DFT results

Sr3Ir2O9 (space group Cm) was studied in r2SCAN+rVV10, where its calculated band-gap energy equals 0.6 eV.

Within r2SCAN+U, orthorhombic LiFeCrF6 (space group Cmmm, no. 65) (remark: the magnetic order is undecided) is found to have a maximum local magnetic moment of 3.46 Bohr magnetons, a μ_0M of 0.12 T and an energy by which FM order is favored over the best competing order of -5.9 meV per magnetic atom.